Computed values

CrWRh10 in #8 by HSE06 hybrid DFT → N(E) within ~0.4 eV of E_F 0.755 states/eV per atom
Mn2Pt10AsP in #139, FM by DFT-LDA → N(E) within ~0.4 eV of E_F 0.490 states/eV per atom, spin polarization near the Fermi level 39.25 %, max. atomic spin moment m_s 3.776 μ_B
NiZn2O4 in #74, ε_biax = -2.25% in the (010) plane, all other strains zero by r2SCAN meta-GGA (remark: doubtful: the average over energy may be far from the value at the Fermi level itself, and can even change the other way) → N(E) within ~0.4 eV of E_F 0.341 states/eV per atom
TiRu6Si5 in Cmmm, +1% uniaxial strain along [010] by WC → N(E) within ~0.4 eV of E_F 0.207 states/eV per atom
digallium tritelluride in #70 by DFT (PBEsol) → N(E) within ~0.4 eV of E_F 0.556 states/eV per atom
PtPdNi2 in #166, FM by N12 → N(E) within ~0.4 eV of E_F 1.575 states/eV per atom, spin polarization near the Fermi level -39.05 %, max. atomic spin moment m_s 0.644 μ_B
V11Fe in #71 by DFT (PBEsol) → N(E) within ~0.4 eV of E_F 1.331 states/eV per atom, Voigt–Reuss–Hill shear modulus 45.44 GPa, Young's modulus E in the Hill approximation 127.0 GPa, Poisson's ratio (Hill) 0.398, longitudinal acoustic velocity (polycrystalline average) 6.292 km s⁻¹, polycrystalline transverse sound velocity 2.591 km s⁻¹
Sn6Ge5Si in #156 by HSE06 hybrid DFT → N(E) within ~0.4 eV of E_F 0.103 states/eV per atom
Ni6AlGaSi4 in #191 by r2SCAN+rVV10 → N(E) within ~0.4 eV of E_F 0.340 states/eV per atom
PuIn2 in Cmmm, +2.25% biaxial strain in the (100) plane, other dimensions held by PBEsol+SOC (remark: not the ground state) → N(E) within ~0.4 eV of E_F 1.998 states/eV per atom, max. atomic spin moment m_s 4.795 μ_B, magnitude of the largest atomic orbital magnetic moment 2.422 μ_B
Ni2Cu4SnBi7 in #6 by WC → N(E) within ~0.4 eV of E_F 0.452 states/eV per atom
LaY5As6 in C2/m, +2% biaxial strain in the (010) plane by BEEF-vdW → N(E) within ~0.4 eV of E_F 0.117 states/eV per atom
Au5InF8 in #166 by DFT-LDA → N(E) within ~0.4 eV of E_F 0.707 states/eV per atom
CrPd2 in #11, (001) plane strained biaxially by -1.2% by r2SCAN meta-GGA → N(E) within ~0.4 eV of E_F 0.955 states/eV per atom, max. atomic spin moment m_s 3.373 μ_B
CdMnGe in P4/nmm, on the lattice of CdMnSi by r2SCAN meta-GGA → N(E) within ~0.4 eV of E_F 0.573 states/eV per atom
Fe5Pt4 in I4/mmm, no spin by r2SCAN meta-GGA → N(E) within ~0.4 eV of E_F 1.511 states/eV per atom
Co2Pt in #12, FM by v2-sregTM → N(E) within ~0.4 eV of E_F 1.009 states/eV per atom, spin polarization near the Fermi level -60.59 %, max. atomic spin moment m_s 1.840 μ_B
Ta2Sn2S7Se in #156, external pressure of 2 GPa by r2SCAN+D3(BJ)-ATM+SOC → N(E) within ~0.4 eV of E_F 0.292 states/eV per atom
TiMnCo4Pb2 in P4/nmm by AM05 → N(E) within ~0.4 eV of E_F 0.598 states/eV per atom, spin polarization near the Fermi level 7.73 %, max. atomic spin moment m_s 3.340 μ_B
Hf6ZrTiN2 in I4/mmm by HSE03 → N(E) within ~0.4 eV of E_F 0.781 states/eV per atom
LaY2O4 in #63 by HISS (remark: doubtful: the average over energy may be far from the value at the Fermi level itself, and can even change the other way) → N(E) within ~0.4 eV of E_F 0.125 states/eV per atom
Sc5GaAs6 in #123 by rev-vdW-DF2 → N(E) within ~0.4 eV of E_F 0.246 states/eV per atom
InSnBi in #215, same cell size and shape as AuSnBi by TM (remark: doubtful) → N(E) within ~0.4 eV of E_F 0.506 states/eV per atom
AgNi3Cu2 in #164, same cell size and shape as CoNi3Cu2 by r2SCAN+rVV10 → N(E) within ~0.4 eV of E_F 0.832 states/eV per atom, spin polarization near the Fermi level -50.84 %, max. atomic spin moment m_s 0.418 μ_B